## tetragonal CsTe3Ti2 [P4/mmm], double counting: fixed, kelvin: 600
PBEsol+DMFT at 600 K with a fixed double counting, paramagnetic results
PM-state E_gap (DMFT): 0.0 eV
DFT+DMFT mass enhancement factor: 3.2
γ_DMFT per f.u.: 86.0 mJ/(mol K²)
largest long-lived local moment along one axis in paramagnetic DMFT: 1.3 μB
largest equal-time local moment along one axis in DMFT: 1.89 μB

## tetragonal AsCrTi [I4/mmm], double counting: fixed, kelvin: 600
PBEsol+DMFT at 600 K with a fixed double counting, paramagnetic results
PM-state E_gap (DMFT): 0.0 eV
DFT+DMFT mass enhancement factor: 2.3
γ_DMFT per f.u.: 26.9 mJ/(mol K²)
largest long-lived local moment along one axis in paramagnetic DMFT: 1.4 μB
largest equal-time local moment along one axis in DMFT: 2.43 μB